Calculated properties

LAK on r²SCAN geometries run on InGaZnO4 with an amorphous structure, O atom (bonded to 2 In and 2 Zn at 1.97 to 2.19 Å), defect-free, melt-quenched sample 1 (remark: such values missed their lab check; a learned potential made the glass) finished: ¹⁷O quadrupole coupling constant (C_Q) = -2.94 MHz